compound & space group & system & theory & remark & result \\
\hline
Ge$_7$S$_2$SeTe$_4$ & No. 8 & neutral vacant S site (site 1 of 2), relative to the pure elements, supercell of 42 atoms & PET-MAD-S 1.6 (machine-learned potential) & - & energy of formation 2.16 eV \\
BiIn$_5$Au$_6$ & No. 155 & - & HSE06 hybrid DFT & - & formation enthalpy -0.21 eV per atom \\
Zn2SnSiN4 & I-4 & neutral Sn-on-Zn antisite (site 1 of 2), 40-atom cell & HSE06 hybrid DFT & - & computed largest energy gap near the Fermi level 2.172 eV; computed energy gap between occupied and unoccupied states 0.485 eV \\
Ir$_3$LuB$_2$ & No. 191 & - & vdW-DF & - & N(E) within ~0.4 eV of E$_F$ 0.332 states/eV per atom \\
Al$_2$In$_3$NP$_4$ & No. 8 & neutral vacant In site (next to 4 P), 30 atoms/cell & r2SCANh & - & net spin magnetisation per cell 1 μ_B; highest spin magnetic moment among all atomic sites 0.258 μ_B \\
Fe$_3$Ge & No. 225 & (110) facet, 8.0 Å thick layer & PET-OMat-S (machine-learned potential) & - & surface energy σ 1.76 J m⁻² \\
ZnRb$_2$Ge & No. 63 & neutral Rb interstitial, 32 atoms/cell & r2SCAN meta-GGA & doubtful & net spin magnetisation per cell 0.240 μ_B; highest spin magnetic moment among all atomic sites 0.010 μ_B \\
InCu$_2$Lu$_2$ & No. 127 & (100) facet, 10.9 Å thick layer & r2SCAN meta-GGA & - & surface energy σ 1.50 J m⁻² \\